DFT results

r2SCAN+rVV10 gives WCl5 adsorbed on amorphous Al2O3 with 7.2 OH per nm² (1.11 nm² cell) (remark: includes a surface proton's move; one patch of a glass that a learned potential made; the adsorbed molecule has a nearly broken bond; the slab has a lower form) a shortest tungsten–oxygen distance, from the molecule to the surface of 1.79 Å, a shortest chlorine–aluminum distance, from the molecule to the surface of 2.29 Å, a shortest chlorine–hydrogen distance, from the molecule to the surface of 2.10 Å, a maximum adsorption-induced W–Cl bond stretching in the molecule of 24 % and a Bader charge of the adsorbate of -0.52 e.